Calculated properties

MgCdO2 [P3m1] by AM05 -> computed energy gap 0.82 eV
HfGeO4 [P-4m2], on the lattice of HfZrO4 by GW (G₀W₀@PBE) -> computed energy gap 0.52 eV
ordered Ge0.4Si0.6 [C2/m], (001) plane strained biaxially by -2% by HSE06@PBE -> computed energy gap 0.81 eV
zinc-blende SiC by GW (G₀W₀@PBEsol) -> computed energy gap 2.24 eV [observed: band gap = 2.2 eV (3C, 298 K)]